Computed values

| Crystal | Symmetry | System | Method | Remark | Result |
|---|---|---|---|---|---|
| MnP-type NiSi | - | P atom occupying a Si lattice site | r2SCAN meta-GGA | not checked against measurements | lowest eigenvalue of the elastic dipole tensor (positive for lattice expansion) -0.5 eV; P2, elastic dipole tensor eigenvalue with P1 ≤ P2 ≤ P3 (positive for expansion) 0.2 eV; elastic dipole tensor, max. principal value (> 0 for expansion) 0.3 eV |
| HfZrO4 | Pc | Ag atom occupying a Hf lattice site, ordered alloy, ground-state structure in each charge state | HSE06 hybrid DFT | not checked against measurements | P_min (q = -1, EF at VBM), lowest principal value of the elastic dipole tensor Pij (P > 0 for expansion) -5.1 eV; elastic dipole tensor, middle principal component, q = -1, EF at VBM, positive if the defect expands the lattice 0.2 eV; largest elastic dipole eigenvalue at charge -1, Fermi energy at the valence-band maximum (positive if the lattice expands) 10.4 eV |
| 2H-AlN | - | Ge atom occupying an Al lattice site, lowest-energy configuration for each charge state | DD-r2SCAN | not checked against measurements | P_min (q = +1, EF at VBM), lowest principal value of the elastic dipole tensor Pij (P > 0 for expansion) -3.3 eV; elastic dipole tensor, middle principal component, q = +1, EF at VBM, positive if the defect expands the lattice -3.3 eV; largest elastic dipole eigenvalue at charge +1, Fermi energy at the valence-band maximum (positive if the lattice expands) 7.1 eV |
| c-BN | - | O–O complex (O(N)–O(N)), lowest-energy configuration for each charge state | r2SCAN meta-GGA | not checked against measurements | lowest principal elastic dipole moment at charge 0 (positive sign: defect expands the lattice) -12.0 eV; middle principal value of the elastic dipole tensor Pij at q = 0 (positive = expands the crystal) 2.4 eV; P1 in the 0 charge state (elastic dipole principal values ordered P1 ≥ P2 ≥ P3, positive for dilatation of the crystal) 40.2 eV |
| monoclinic ZrO2 | P2_1/c | W atom occupying a Zr lattice site, lowest-energy configuration for each charge state | DD-r2SCAN | not checked against measurements | P_min (q = +2, EF at VBM), lowest principal value of the elastic dipole tensor Pij (P > 0 for expansion) -14.0 eV; elastic dipole tensor, middle principal component, q = +2, EF at VBM, positive if the defect expands the lattice -6.3 eV; largest elastic dipole eigenvalue at charge +2, Fermi energy at the valence-band maximum (positive if the lattice expands) -2.9 eV |
| m-HfO2 | - | H–C complex (H(i)–C(O)), lowest-energy configuration for each charge state | DD-r2SCAN | not checked against measurements | P_min (q = -1, EF at VBM), lowest principal value of the elastic dipole tensor Pij (P > 0 for expansion) 5.6 eV; elastic dipole tensor, middle principal component, q = -1, EF at VBM, positive if the defect expands the lattice 8.7 eV; largest elastic dipole eigenvalue at charge -1, Fermi energy at the valence-band maximum (positive if the lattice expands) 13.1 eV |
| β-Si3N4 | P63/m | O on N's site next to a vacancy of N, in its lowest form at each charge | DD-r2SCAN | not checked against measurements | lowest principal elastic dipole moment at charge 0 (positive sign: defect expands the lattice) -12.2 eV; middle principal value of the elastic dipole tensor Pij at q = 0 (positive = expands the crystal) -7.9 eV; P1 in the 0 charge state (elastic dipole principal values ordered P1 ≥ P2 ≥ P3, positive for dilatation of the crystal) 16.7 eV |
| fcc Ni | - | Pt-vacancy complex (V(Ni)–Pt(Ni)), in the energetically most favorable arrangement on its migration route | RPBE | a rival form or path lies close; this method missed its lab check | lowest eigenvalue of the elastic dipole tensor (positive for lattice expansion) 0.4 eV; P2, elastic dipole tensor eigenvalue with P1 ≤ P2 ≤ P3 (positive for expansion) 2.0 eV; elastic dipole tensor, max. principal value (> 0 for expansion) 2.5 eV |
| hexagonal GaN | - | vacancy–La complex (V(Ga)–La(Ga)), in the energetically most favorable arrangement on its migration route | HSE06 hybrid DFT | a rival form or path lies close; not checked against measurements | P_min (q = -3, EF at VBM), lowest principal value of the elastic dipole tensor Pij (P > 0 for expansion) 5.5 eV; elastic dipole tensor, middle principal component, q = -3, EF at VBM, positive if the defect expands the lattice 28.8 eV; largest elastic dipole eigenvalue at charge -3, Fermi energy at the valence-band maximum (positive if the lattice expands) 30.9 eV |
| MgO | Fm-3m | P atom occupying an O lattice site, lowest-energy configuration for each charge state | DD-r2SCAN | the supercell may bias an open shell's anisotropy; not checked against measurements | P_min (q = +1, EF at VBM), lowest principal value of the elastic dipole tensor Pij (P > 0 for expansion) 17.4 eV; elastic dipole tensor, middle principal component, q = +1, EF at VBM, positive if the defect expands the lattice 17.4 eV; largest elastic dipole eigenvalue at charge +1, Fermi energy at the valence-band maximum (positive if the lattice expands) 27.9 eV |
| wurtzite ZnO | P63mc | interstitial Mg, in the lowest form on its migration path | GGA-PBEsol | a rival form or path lies close; not checked against measurements | P_min (q = +2, EF at VBM), lowest principal value of the elastic dipole tensor Pij (P > 0 for expansion) 8.0 eV; elastic dipole tensor, middle principal component, q = +2, EF at VBM, positive if the defect expands the lattice 12.8 eV; largest elastic dipole eigenvalue at charge +2, Fermi energy at the valence-band maximum (positive if the lattice expands) 12.8 eV |
| bixbyite In2O3 | Ia-3 | Au on In's site, in its lowest form at each charge | HSE06 hybrid DFT | not checked against measurements | P_min (q = +2, EF at VBM), lowest principal value of the elastic dipole tensor Pij (P > 0 for expansion) -3.6 eV; elastic dipole tensor, middle principal component, q = +2, EF at VBM, positive if the defect expands the lattice -3.6 eV; largest elastic dipole eigenvalue at charge +2, Fermi energy at the valence-band maximum (positive if the lattice expands) 0.0 eV |
| rhombohedral LaAlO3 | - | vacancy–N complex (V(O)–N(O)), in the energetically most favorable arrangement on its migration route | GGA-PBEsol | rough, as the host's stress is far from linear; a rival form or path lies close; not checked against measurements | P_min (q = +1, EF at VBM), lowest principal value of the elastic dipole tensor Pij (P > 0 for expansion) -1.9 eV; elastic dipole tensor, middle principal component, q = +1, EF at VBM, positive if the defect expands the lattice 2.4 eV; largest elastic dipole eigenvalue at charge +1, Fermi energy at the valence-band maximum (positive if the lattice expands) 4.7 eV |
| corundum (Al2O3) | - | vacancy–Mg complex (V(O)–Mg(Al)), lowest-energy configuration for each charge state | HSE06 hybrid DFT | not checked against measurements | P_min (q = -1, EF at VBM), lowest principal value of the elastic dipole tensor Pij (P > 0 for expansion) -1.1 eV; elastic dipole tensor, middle principal component, q = -1, EF at VBM, positive if the defect expands the lattice 7.4 eV; largest elastic dipole eigenvalue at charge -1, Fermi energy at the valence-band maximum (positive if the lattice expands) 9.1 eV |
| Ta | Im-3m | Mo-vacancy complex (V(Ta)–Mo(Ta)), in the energetically most favorable arrangement on its migration route | GGA-PBEsol | this method missed its lab check | lowest eigenvalue of the elastic dipole tensor (positive for lattice expansion) -14.0 eV; P2, elastic dipole tensor eigenvalue with P1 ≤ P2 ≤ P3 (positive for expansion) -13.1 eV; elastic dipole tensor, max. principal value (> 0 for expansion) -13.1 eV |
| cubic GaP | - | Al at an interstitial site, in the energetically most favorable arrangement on its migration route | GGA-PBEsol | a rival form or path lies close; not checked against measurements | P_min (q = +1, EF at VBM), lowest principal value of the elastic dipole tensor Pij (P > 0 for expansion) 8.6 eV; elastic dipole tensor, middle principal component, q = +1, EF at VBM, positive if the defect expands the lattice 10.4 eV; largest elastic dipole eigenvalue at charge +1, Fermi energy at the valence-band maximum (positive if the lattice expands) 10.4 eV |
| sinoite (Si2N2O) | - | O-on-N antisite defect, lowest-energy configuration for each charge state | HSE06 hybrid DFT | not checked against measurements | P_min (q = -1, EF at VBM), lowest principal value of the elastic dipole tensor Pij (P > 0 for expansion) -9.8 eV; elastic dipole tensor, middle principal component, q = -1, EF at VBM, positive if the defect expands the lattice 2.4 eV; largest elastic dipole eigenvalue at charge -1, Fermi energy at the valence-band maximum (positive if the lattice expands) 11.3 eV |
| diamond cubic Si | - | substitutional Rh impurity, lowest-energy configuration for each charge state | DD-r2SCAN | the spin is unsure | P_min (q = -1, EF at VBM), lowest principal value of the elastic dipole tensor Pij (P > 0 for expansion) -9.5 eV; elastic dipole tensor, middle principal component, q = -1, EF at VBM, positive if the defect expands the lattice -8.1 eV; largest elastic dipole eigenvalue at charge -1, Fermi energy at the valence-band maximum (positive if the lattice expands) 7.7 eV |
| rock-salt TiN | Fm-3m | Re on Ti's site | r2SCAN meta-GGA | not checked against measurements | lowest eigenvalue of the elastic dipole tensor (positive for lattice expansion) 0.7 eV; P2, elastic dipole tensor eigenvalue with P1 ≤ P2 ≤ P3 (positive for expansion) 1.6 eV; elastic dipole tensor, max. principal value (> 0 for expansion) 1.6 eV |
| alpha-quartz SiO2 | P3_221 | C–B complex (C(Si)–B(Si)), lowest-energy configuration for each charge state | HSE06 hybrid DFT | the pair may not be bound; not checked against measurements | P_min (q = -1, EF at VBM), lowest principal value of the elastic dipole tensor Pij (P > 0 for expansion) -12.9 eV; elastic dipole tensor, middle principal component, q = -1, EF at VBM, positive if the defect expands the lattice -12.7 eV; largest elastic dipole eigenvalue at charge -1, Fermi energy at the valence-band maximum (positive if the lattice expands) -7.0 eV |
| C | Fd-3m | N on C's site next to interstitial C, in its lowest form at each charge | HSE06 hybrid DFT | - | P_min (q = -1, EF at VBM), lowest principal value of the elastic dipole tensor Pij (P > 0 for expansion) 8.6 eV; elastic dipole tensor, middle principal component, q = -1, EF at VBM, positive if the defect expands the lattice 13.4 eV; largest elastic dipole eigenvalue at charge -1, Fermi energy at the valence-band maximum (positive if the lattice expands) 64.8 eV |
| beta-Ga2O3 | - | N–F complex (N(O)–F(O)), lowest-energy configuration for each charge state | DD-r2SCAN | the pair may not be bound; not checked against measurements | P_min (q = +2, EF at VBM), lowest principal value of the elastic dipole tensor Pij (P > 0 for expansion) -3.7 eV; elastic dipole tensor, middle principal component, q = +2, EF at VBM, positive if the defect expands the lattice 8.2 eV; largest elastic dipole eigenvalue at charge +2, Fermi energy at the valence-band maximum (positive if the lattice expands) 11.5 eV |
| zinc-blende GaAs | F-43m | Mn atom occupying a Ga lattice site, lowest-energy configuration for each charge state | r2SCAN meta-GGA | - | lowest principal elastic dipole moment at charge 0 (positive sign: defect expands the lattice) -2.1 eV; middle principal value of the elastic dipole tensor Pij at q = 0 (positive = expands the crystal) 2.5 eV; P1 in the 0 charge state (elastic dipole principal values ordered P1 ≥ P2 ≥ P3, positive for dilatation of the crystal) 2.5 eV |
| 4H-SiC | P6_3mc | S at an interstitial site, in the energetically most favorable arrangement on its migration route | HSE06 hybrid DFT | a rival form or path lies close; not checked against measurements | lowest principal elastic dipole moment at charge 0 (positive sign: defect expands the lattice) 11.5 eV; middle principal value of the elastic dipole tensor Pij at q = 0 (positive = expands the crystal) 22.3 eV; P1 in the 0 charge state (elastic dipole principal values ordered P1 ≥ P2 ≥ P3, positive for dilatation of the crystal) 43.7 eV |